{"formula": "Cs2Sn3I8", "sg": "C2/m, no. 12", "xc": "DFT-HSE06", "theoretical band gap [eV]": 2.86}
{"formula": "Na4AlHfSi2O8(PO4)", "sg": "Cc, no. 9", "xc": "DD-RSH-CAM with spin-orbit coupling", "theoretical band gap [eV]": 8.61}